RPBE ΔSCF on r2SCAN+rVV10 geometries gives a surface Ta atom (bonded to 5 N, and to 2 C of the adsorbate; 0.6 Å below the adsorbate-free surface's top heavy atom; one of 2 alike) beside intact adsorbed benzene on bare cubic TaN(100), distorted (coverage 0.65 per nm²) (remark: its lab check passed, but had no case like this; the thin slab distorts; the surface is metastable, as it has a lower form; the slab is probably too thin, so it may be 0.4 eV off) a core-level Ta 4f7/2 binding-energy shift (relative to the substrate's own line) of -0.13 eV.